interstitial O in amorphous InGaZnO4 (cooled at 3 K/ps), at a site where it rests at charge 0 as a peroxide ion, with O bonded to Ga at 2.04 Å, Zn at 2.13 Å, In at 2.27 Å, and O bonded to In at 2.16 Å, In at 2.20 Å / r2SCAN meta-GGA (remark: a learned potential made the glass; not checked against measurements, and a related check on crystals missed; a single hole may be bound too weakly; one site in one model; includes a lasting rearrangement of the glass) / E<sub>CBM</sub> - E(-1/0) 0.41 eV / E(-1/0) - E<sub>VBM</sub> 0.94 eV